According to r2SCAN meta-GGA, a dilute solid solution of platinum in FeB-type hafnium monosilicide (Pnma) has a Si-site substitutional solution enthalpy of Pt of -1.21 eV, an E_sol(Pt_Si) at the solubility limit of 0.56 eV, a volume change per Pt atom substituting for Si of 7.3 Å^3 and an E_b(Pt_Si–vacancy) of -0.40 eV.